| compound | space group | case | lab value | theory | remark | result |
|---|---|---|---|---|---|---|
| BeCu2SiSe4 | Pmm2 | - | - | B1WC | doubtful: it includes the strain energy of another functional's geometry | energy difference ΔE with respect to the I-42m ordered configuration 40.08 meV per atom |
| Co2Pt | P-3m1 | +2% biaxial strain in the (0001) plane | - | r2SCAN | - | calculated band-gap energy 0.0 eV |
| BaAg2SiO3Se | Cmm2 | - | - | HSE06 | - | enthalpy of formation -1.6 eV/atom |
| Co9Se8 | Fm-3m | - | a = 10.431 Å (Co9S8 type) | PBEsol | - | unit cell dimension a 10.16 Å; density 7.367 g/cm³; average nearest-neighbor distance ⟨dNN⟩ 2.257 Å |
| NiPd4Se | C2/m | - | - | HSE06 | - | average DOS within approximately ±0.2 eV of the Fermi level 0.634 states/eV per atom |
| In4S2Se3Te | Pm | at 3 GPa | - | PET-MAD-S 1.6+D3(BJ) (machine-learned potential) | - | atomic volume 24 A^3/atom |
| Pb4SiGe3 | Pmm2 | - | - | SOGGA | doubtful: it relaxed to a cell whose proportions differ from the given one's by over 8% | enthalpy of formation 0.3 eV/atom |
| MnFe5PtCo | Amm2 | under 5 GPa pressure | - | TASK | - | magnetic moment per atom 2.5 μB/atom |
| Ba5Mg | C2/m | - | - | LDA | doubtful: it includes the strain energy of another functional's geometry | enthalpy of formation 0.0 eV/atom |
| InYGa | P-62m | - | - | PET-MAD-S 1.6 (machine-learned potential) | - | C44 33.05 GPa; Poisson's ratio from the Hill-averaged bulk and shear moduli 0.301; longitudinal sound velocity vl (polycrystalline) 3.844 km/s; transverse sound velocity vt of the polycrystalline aggregate 2.050 km/s; elastic-constant Debye temperature TD 240.2 K |
| Ge6Si3C | I-4m2 | - | - | PET-OMat-S (machine-learned potential) | without LO-TO splitting | highest phonon wavenumber at q = 0 (without LO–TO splitting) 488 cm^-1 |
| Lu2S3 | Pnma | ε_[001] = +1%, uniaxial | - | r2SCAN | - | mh* (harmonic average over directions) 0.530 m₀; total energy per atom referenced to zero strain 0.428 meV per atom; σ (uniaxial, tension positive) 0.832 GPa |